DFT results

* one NH3 molecule on free-standing graphene with a six-atom hole (one ring) whose 6 rim atoms are replaced by N: HSE06-D3(BJ) on r²SCAN+rVV10 geometries (remark: r2SCAN+rVV10 missed its lab check on the few such cases measured) adsorption energy (in its physisorption well, negative if bound) -0.360 eV